Simulation summary

Q: What does r²SCAN+rVV10 give for orthorhombic Ba3PuSe7 [Imm2, orthorhombic]?
A: The n-type DOS effective mass is 9.5 m_e, the effective density of states for electrons at T = 300 K is 7.4e+20 cm⁻³, the energy separation to the next conduction band of the same spin is 0.02 eV, the separation between the spin-up and spin-down conduction band minima is 0.47 eV, the hole mass is 1.2 m_e and the hole DOS effective mass is 0.88 m_e.